Within r2SCAN+rVV10, cubic Cs₂KAsBr₆ (space group Fm-3m, #225) is found to have an average volume per atom of 37 Å³/atom. rhombohedral V₃Cr₃Sn₂ (space group R32, #155) was studied in DFT (r2SCAN), where its Cr quadrupolar coupling magnitude equals 5.18 MHz, its highest pure quadrupole resonance frequency of chromium equals 2.78 MHz, its EFG V_zz (Sn) equals 3.73 ×10²¹ V/m² and its η of the EFG at Sn equals 0.17. monoclinic BaCe(PO₄)₂ (space group C2, #5) was studied in r2SCAN shifted to the HSE06 gap, where its zero-frequency electronic refractive index equals 1.86, its optical permittivity ε_opt equals 3.46, its RI at 589 nm equals 1.95, its birefringence Δn at long wavelengths equals 0.107, its optical birefringence at 589 nm equals 0.125 and its Abbe number V_d equals 10. orthorhombic LaYRh₆B₄ (space group Pmmm, #47) was studied in DFT (r2SCAN), where its DOS(E_F) equals 0.41 per eV per atom.